First-principles data

- Sc2MgIn [Fm-3m, no. 225]: r2SCAN meta-GGA nearest neighbours (Sc–In) 3.08 Å, nearest neighbours (Sc–Mg) 3.08 Å